At the HSE level, LiNaPb2BrCl5 (space group P1) shows an E_mix (ref. LiNaPb2Cl6 and LiNaPb2Br6, both R3) of 0.186 meV/atom.
At the GGA-PBEsol level, LiNaPb2Br5Cl (space group P1, no. 1) shows an E_mix (ref. LiNaPb2Cl6 and LiNaPb2Br6, both R3) of 0.267 meV/atom and a hole effective mass (harmonic mean over directions) of 1.329 m0.